DFT results

HSE06 ΔSCF on r2SCAN+rVV10 geometries run on pristine (0001) facet of α-phase Al2O3, surface Al atom (bonded to 3 O, and to O of the adsorbate; 0.5 Å above the adsorbate-free surface's top heavy atom) beside reacted EtCOOH (split into C3H5O2 (on Al) and H (on O)), coverage 0.73 per nm² (remark: other products may be lower) finished: Al 2p3/2 core-level shift with respect to the substrate line = 0.13 eV
PBEsol ΔSCF on r2SCAN+rVV10 geometries run on bare NiAl(110), surface Al atom (bonded to 6 Ni and 4 Al, and to Co of the adsorbate; level with the adsorbate-free surface's top heavy atom) beside intact adsorbed Co(CO)3(NO), coverage 1.08 per nm² (remark: its lab check passed, but had no case like this) finished: Al 2p3/2 core-level shift with respect to the substrate line = 0.01 eV
PBEsol ΔSCF on r2SCAN+rVV10 geometries run on clean RuAl(110), surface Al atom (bonded to 6 Ru and 3 Al, and to C and Co of the adsorbate; 0.1 Å below the adsorbate-free surface's top heavy atom) beside reacted Co(CO)3(NO) (split into C2CoNO3 (on Al and Ru) and CO (on Ru)), coverage 1.00 per nm² (remark: its lab check passed, but had no case like this; other products may be lower) finished: Al 2p3/2 core-level shift with respect to the substrate line = 0.41 eV
HSE06 ΔSCF on r2SCAN+rVV10 geometries run on clean AlN(10-10), surface Al atom (bonded to 3 N, and to Cl of the adsorbate; level with the adsorbate-free surface's top heavy atom; Al-N 1.78 to 1.90 Å, Al-adsorbate Cl 2.35 Å; one of 2 alike) beside intact adsorbed ZrCl4, coverage 1.08 per nm² (remark: its lab check passed, but had no case like this) finished: Al 2p3/2 core-level shift with respect to the substrate line = 0.57 eV
HSE06 ΔSCF on r2SCAN+rVV10 geometries run on α-cristobalite SiO2(101) with 4.9 single silanols per nm², Al atom (bonded to C, and to O of the surface) of intact adsorbed AlMe, coverage 0.61 per nm² (remark: not checked against measurements) finished: core-level Al 2p3/2 binding-energy shift (relative to Al bonded to C in gaseous AlMe) = -2.24 eV